Computed values

Task: estimate the DFT (LDA) result for Pb$_2$SiGeO$_6$ in Cm, no. 8.
Answer: mean bond length at the Ge site for 4-fold coordination 1.754 Å and mean bond length at the Si site for 4-fold coordination 1.794 Å

Q: What does DFT-PBEsol give for GeSiN$_2$O in Cc, no. 9?
A: The mean bond length at the Ge site for 4-fold coordination is 1.814 Å.

Q: What does DFT-PBEsol give for ScSiGeNbTe$_8$ in Cm, no. 8?
A: The mean bond length at the Ge site for 4-fold coordination is 2.689 Å and the mean bond length at the Si site for 4-fold coordination is 2.663 Å.

Q: What does DFT-PBE give for GeSi$_3$ in P2/m, no. 10?
A: The mean bond length at the Ge site for 4-fold coordination is 2.425 Å.

Task: estimate the DFT-PBEsol result for In$_2$SiGeO$_7$ in Cm, no. 8.
Answer: mean bond length at the Ge site for 4-fold coordination 1.756 Å and mean bond length at the Si site for 4-fold coordination 1.644 Å

Q: What does DFT-PBEsol give for Mg$_2$Zn$_2$SiGeO$_8$ in Imm2, no. 44?
A: The mean bond length at the Ge site for 4-fold coordination is 1.780 Å.

Q: What does DFT-PBEsol give for Ti$_3$GeN$_4$O$_2$ in P1, no. 1?
A: The mean bond length at the Ge site for 4-fold coordination is 1.833 Å.

Task: estimate the DFT-PBEsol result for SiGe$_2$N$_4$ in Imma, no. 74.
Answer: mean bond length at the Ge site for 4-fold coordination 1.931 Å

Q: What does DFT-PBE give for V$_2$CoNiSiGe in I2$_1$2$_1$2$_1$, no. 24?
A: The mean bond length at the Ge site for 4-fold coordination is 2.410 Å.

Task: estimate the DFT-PBEsol result for Si3Ge5 in P1.
Answer: mean bond length at the Ge site for 4-fold coordination 2.454 Å